DFT results

According to DFT (PBEsol), Mo6B3C (Amm2) (biaxially strained by -0.5% in the (001) plane) (remark: without LO-TO splitting) has a highest-frequency Γ mode without LO–TO splitting of 586 cm⁻¹.
At the DFT (PBEsol) level, Ti2SnN (P63/mmc) shows an intrinsic resistivity at 300 K of 22.9 μΩ·cm.